DFT results

Within MACE-MPA-0 (machine-learned potential), Zn5Pd(010) (space group Amm2, #38) (8.4 Å film) is found to have a surface energy per unit area of 0.8 J/m^2.
Al3Rh2Fe (space group P4/mmm, #123) was studied in PBEsol+SOC, where its calculated energy band gap equals 0.0 eV.
Within PBEsol, Mn3FePdNi5 (space group Pmm2) (remark: doubtful: the cell and its end members may not have kept one structure) is found to have an alloy formation enthalpy from the Pmmm parent compounds Fe4PdNi5 and Mn4PdNi5 of 16.43 meV/atom.
HfRb4Te4(110) (space group I-42m, #121) (10.5 Å film) was studied in PBEsol, where its calculated smallest direct gap equals 2.350 eV.
Ni2ZrMg(010) (space group Amm2, #38) (6.7 Å film) was studied in PBEsol, where its surface energy per unit area equals 1.8 J/m^2.
CuAg4(110) (space group C2/c, #15) (8.7 Å film) was studied in HSE06 (remark: doubtful: it includes the strain energy of another functional's geometry), where its surface energy per unit area equals 0.9 J/m^2.
Within TM, PdSc2Si2(100) (space group P4/mbm, #127) (12.6 Å film) (remark: doubtful: it includes the strain energy of another functional's geometry) is found to have a surface energy per unit area of 2.0 J/m^2.
Within PBEsol, the (110) surface of Tl2Cu2GeTe4 (space group Fmm2) (16.5 Å film) is found to have a VBM depth below vacuum of 4.9 eV.
A neutral Si vacancy in SrZn2GeSi (space group I4mm) (25-atom cell, from the pure elements) was studied in HSE06 (remark: doubtful: it includes the strain energy of another functional's geometry), where its defect formation energy equals 0.9 eV.
Ag3Te2 (space group P-42_1m, #113) was studied in AM05 (remark: doubtful: it includes the strain energy of another functional's geometry), where its formation energy equals 0.1 eV atom⁻¹.
Fe substituting for Al in gamma-TiAl (space group P4/mmm) (1 in 16) was studied in vdW-DF-cx (remark: doubtful: it includes the strain energy of another functional's geometry), where its substitution energy equals 0.6 eV.
A neutral W-site vacancy (site 4 of 4) in W11V5 (space group P4/mmm, #123) (32-atom cell) was studied in r2SCAN, where its DOS within ~0.4 eV of E_F equals 0.631 states/eV per atom.
MgGa8 (space group I4/mmm) was studied in SevenNet-l3i5 (machine-learned potential) (remark: doubtful: it relaxed to a cell whose proportions differ from the given one's by over 8%), where its formation energy equals 0.0 eV atom⁻¹.
Within HSEsol, Sn2V(101) (space group I4/mcm, #140) (10.3 Å film) is found to have a calculated energy band gap of 0.0 eV.
Within HSE06+D3(BJ), VMoS2Te2 (space group Cm) is found to have a net magnetization of 0.2 μ_B/atom.
Within LDA, a Co atom occupying an Al lattice site in AlB2 (space group P6/mmm, #191) (1 in 18) (remark: doubtful: it includes the strain energy of another functional's geometry) is found to have a substitution energy of 0.2 eV.